DFT results

Crystal; Space group; Case; Method; Formation energy [eV per atom]
YThC4; P4/mmm; -; DFT (r2SCAN); -0.33
GaTiO₃I; #148; -; DFT (r2SCAN); -2.34
SrTl₂Sn; #123; -; DFT (r2SCAN); -0.33
Rb3TaO4; Cm; -; DFT (r2SCAN); -2.35
SmCuO₃; #167; -; DFT (r2SCAN); -2.24
Ca₂PdBN₂; #123; -; DFT (r2SCAN); -0.92
RbIO₃; #160; -; r2SCAN+rVV10; -1.07
CuBe₃; #223; -; DFT (r2SCAN); 0.03
Li₂VO₃; #12; -; r2SCAN+U; -2.46
K₂ZnO₂; #72; -; r2SCAN+rVV10; -1.52
PbZn2S2; P3m1; -; DFT-PBEsol; -0.55
Zr₃TiSb₂; #115; -; DFT-PBEsol; -0.70
Th₄PdZn; #97; -; DFT (r2SCAN); -0.34
In₂ThO₄; #123; -; DFT (r2SCAN); -2.61
SrAlHO₂; #123; -; DFT (r2SCAN); -2.46
Mg₂TlGa; #225; -; DFT-PBEsol; -0.08
HfSiS; #139; -; DFT-PBEsol; -1.17
Mg₂P₂Se₆; #148; -; DFT (r2SCAN); -0.73
NaZrCl₄; #10; -; HSE06+D3; -2.01
Na₅PrW₄O₁₆; #88; spin-paired calculation; DFT (r2SCAN); -2.49
ScTaTcCo; #216; -; DFT (r2SCAN); -0.33
RbAgSe; P4/nmm; -; DFT (r2SCAN); -0.78
Sr₇W₄O₁₉; #15; -; DFT (r2SCAN); -2.95
Sr₃As₁₂P₂; #14; -; r2SCAN+rVV10; -0.50
La2Mg2BeSi3; Amm2; -; DFT (r2SCAN); -0.57
MgBeIn₂Te₅; #1; -; DFT (r2SCAN); -0.57
Li4CuCl5; R3m; -; r2SCAN+rVV10; -1.80
PtPo₂; #164; -; r2SCAN+rVV10; -0.28
Sr₂ScO₃F; #107; -; DFT (r2SCAN); -3.56
Ti3Mo2Ga3H; C2/m; -; DFT (r2SCAN); -0.40
Ca₃Ga₂Si₄; #189; -; DFT (r2SCAN); -0.47
BiAsTeSe₂; #160; -; r2SCAN+rVV10; -0.16